Simulation summary

compound; symmetry; case; functional; result
MnFeNi2; Pmmm, no. 47; -; AM05; magnetic moment per atom 0.00 μB per atom
indium monoselenide (InSe); -; 2D sheet; PBEsol+D3(BJ); effective mass of electrons 0.18 mₑ